When the band of the Si-O stretch of OH bonded to Si (mixed with the motion of the slab's own bonds; 4 modes per cell) at the reacting site after the step In-O-H* + HfCl4 → In-O-HfCl3* + HCl (earlier: InMe3 binds at O-H and loses Me as CH4, then H2O replaces the grafted group's Me with OH, releasing CH4 (twice)) on (101) surface of α-cristobalite SiO2 with 4.9 Q³ silanols/nm² (A_cell = 1.6 nm²) is calculated with r2SCAN+rVV10 (remark: the product may have lower forms), the avg. bond length (stretching bonds) is 1.616 Å, the longitudinal Cartesian force constant between the bonded atoms is 28.6 eV/Å² and the share of the assigned vibration in the band is 78 %. We ran PBEsol on the band of the C-H stretch of CH3 bonded to Mo and Si (the 2nd highest in wavenumber of 3 such; one mode per cell) at the reacting site before the step F* + SiMe3* → SiMe3F (earlier: SiMe3F dissociates at its bond to F) on clean Mo(110) (A_cell = 1.1 nm²) and found that its avg. bond length (stretching bonds) is 1.144 Å. We ran PBEsol on the band of the O-H stretch of hydrogen-bonded OH bonded to two Hf (one mode per cell) at the reacting site before the step N-H* + SiMe3(NMe2) → N-SiMe3* + HNMe2 on aminated monoclinic HfO2(001) with 3.8 bridging NH2 and 3.8 bridging OH per nm² (A_cell = 1.1 nm²) and found that its avg. bond length (stretching bonds) is 1.020 Å. When the band of the C-H stretch of CH3 bonded to two Si (the 3rd highest in wavenumber of 3 such; one mode per cell) at the reacting site after the step SiMe3(NMe2) → SiMe3* + NMe2* on bare (0001) facet of β-phase Si3N4 (A_cell = 1.5 nm²) is calculated with rev-vdW-DF2 (remark: the product may have lower forms), the avg. bond length (stretching bonds) is 1.139 Å. We ran rev-vdW-DF2 on the band of the antisymmetric Hf-O stretch of O bonded to two Al and Hf (mixed with the skeletal bend at Al bonded to six O; the higher in wavenumber of 2 such; one mode per cell) at the reacting site after the step O-H* + (O)2HfCl2* → (O)3HfCl* + HCl (earlier: HfCl4 binds at O-H and loses Cl as HCl, then the grafted group loses Cl as HCl to another O-H) on hydroxylated α-Al2O3(0001) (15.3 bridging OH/nm²) (A_cell = 1.4 nm²) (remark: the product may have lower forms) and found that its avg. bond length (stretching bonds) is 1.920 Å. We ran PBEsol on the band of the Hf-O stretch of O bonded to Hf and three Zr (mixed with the Zr-O stretch of O bonded to Hf and three Zr; Hf-O stretch of OH bonded to Hf and two Zr; one mode per cell) at the reacting site after the step O-HfCl3* + H2O → O-HfCl2(OH)* + HCl (earlier: HfCl4 binds at O-H and loses Cl as HCl) on hydroxylated monoclinic ZrO2(-111) slab carrying 4.5 bridging OH groups per square nanometer (A_cell = 1.3 nm²) (remark: the product may have lower forms) and found that its avg. bond length (stretching bonds) is 2.142 Å. We ran r2SCAN+rVV10 on the band of the C-C stretch of C bonded to three C and Ru (mixed with the antisymmetric deformation of CH3 bonded to C; one mode per cell) at the reacting site after the step Ru(dmbd)(CO)3 → Ru(dmbd)(CO)2* + CO* (dmbd = 2,3-dimethylbutadiene) on clean W(110) (A_cell = 1.1 nm²) (remark: the product may have lower forms) and found that its avg. bond length (stretching bonds) is 1.435 Å, its longitudinal Cartesian force constant between the bonded atoms is 25.4 eV/Å² and its share of the assigned vibration in the band is 36 %. We ran rev-vdW-DF2 on the band of the O-H stretch of OH bonded to Ga (the lower in wavenumber of 2 such; one mode per cell) at the reacting site after the step O-GaMe2* + H2O → O-GaMe(OH)* + CH4 (earlier: GaMe3 binds at O-H and loses Me as CH4) on amorphous InGaZnO4 with 6.9 OH/nm² (A_cell = 1.2 nm²) (remark: one small patch, and a learned potential made the glass; the product may have lower forms) and found that its avg. bond length (stretching bonds) is 0.978 Å. We ran PBEsol on the band of the O-H stretch of hydrogen-bonded OH bonded to three Ti (the lower in wavenumber of 2 such; one mode per cell) at the reacting site after the step O-H* + MoO2Cl2 → O-MoO2Cl* + HCl on TiN(111) with 1 ML O in the next-layer N positions and H on one third of the O (A_cell = 0.9 nm²) (remark: an idealized termination; the product may have lower forms) and found that its avg. bond length (stretching bonds) is 1.001 Å. We ran PBEsol on the band of the Si-H stretch of SiH bonded to three Si (one mode per cell) beside the reacting site before the step SiH2Cl2(g) → SiH2Cl* + Cl* (at two neighbouring top atoms (bare Si and bare Si)) on otherwise H-passivated (111) surface of Si (A_cell = 1.2 nm²) and found that its avg. bond length (stretching bonds) is 1.508 Å. When the band of the O-H stretch of hydrogen-bonded OH bonded to Si (7 modes per cell) at the reacting site before the step O-H* + Hf(NMe2)4 → O-Hf(NMe2)3* + HNMe2 on 4H-SiC(0001), with one OH on each top Si atom (1.0 nm² cell) is calculated with r2SCAN+rVV10 (remark: an idealized termination), the avg. bond length (stretching bonds) is 0.971 Å, the longitudinal Cartesian force constant between the bonded atoms is 45.4 eV/Å² and the hydrogen-bonded H···O separation is 2.14 Å. We ran r2SCAN+rVV10 on the band of the C-C stretch of CH bonded to two C and Pt (mixed with the bend of CH bonded to two C and Pt; the 3rd highest in wavenumber of 4 such; one mode per cell) at the reacting site after the step Pt(MeCp)Me3 → C9H15Pt* + H* (Pt(MeCp)Me3 dissociates at a C-H bond of the ring's methyl) on Ru(0001), with a quarter layer of O in hcp hollows (2×2) (1.0 nm² cell) (remark: the product may have lower forms) and found that its avg. bond length (stretching bonds) is 1.453 Å, its longitudinal Cartesian force constant between the bonded atoms is 22.6 eV/Å² and its share of the assigned vibration in the band is 65 %. When the band of the Mo-O stretch of O bonded to Ge and Mo (one mode per cell) at the reacting site before the step MoO2Cl* → MoO2* + Cl* (earlier: MoO2Cl2 dissociates at its bond to Cl) on clean germanium (100) surface with p(2×2) dimer buckling (A_cell = 1.3 nm²) is calculated with rev-vdW-DF2, the avg. bond length (stretching bonds) is 1.844 Å. When the band of the C-H stretch of CH bonded to two C, Ir and Pt (mixed with the symmetric C-H stretch of CH3 bonded to Pt; one mode per cell) at the reacting site after the step Pt(MeCp)Me3 → C9H15Pt* + H* (Pt(MeCp)Me3 dissociates at a C-H bond of the ring's methyl) on Ir(111) with 0.25 ML of O in fcc hollows, (2×2) (A_cell = 1.0 nm²) is calculated with rev-vdW-DF2 (remark: the product may have lower forms), the avg. bond length (stretching bonds) is 1.107 Å.